MgRuSn4 (I4/mcm)
functional: r²SCAN
ρ: 7.68 g/cm³
decomposition energy ΔEd (compound minus competing phases): -18 meV atom⁻¹
crystal binding energy relative to isolated atoms: 3.68 eV/atom
N(EF): 0.22 per eV per atom

NbV2Co3Sb3 (Imm2)
functional: PBE
ρ: 7.99 g/cm³
decomposition energy ΔEd (compound minus competing phases): 8 meV atom⁻¹
crystal binding energy relative to isolated atoms: 4.75 eV/atom
N(EF): 1.15 per eV per atom